Simulation summary

a-ZrO2 on a-Al2O3, Zr atom (bonded to 5 O at 2.05 to 2.42 Å; 2.4 Å from the defect's centre; 2.0 Å into the amorphous ZrO2 from the interface) at an O vacancy (charge +1; spin moment 1 μB; 3.1 Å into the amorphous ZrO2 from the interface) in a stack
functional: HSE
remark: one small model of the interface; includes a wider rearrangement of the stack
q_IAO(Zr) in the ground state: 1.38 e

a-Hf0.5Zr0.5O2 on a-SiO2, Zr atom (bonded to 6 O at 1.95 to 2.22 Å; 1.3 Å into the amorphous Hf0.5Zr0.5O2 from the interface) in a stack
functional: HSE
remark: one small model of the interface
q_IAO(Zr) in the ground state: 1.60 e

ZrO2/SiO2 on Si(001), Zr atom (bonded to 6 O at 1.98 to 2.38 Å; 3.7 Å into the amorphous ZrO2 from the SiO2/ZrO2 interface nearest the channel's lower face) in a stack
functional: HSE
remark: one small model of the interface
q_IAO(Zr) in the ground state: 1.61 e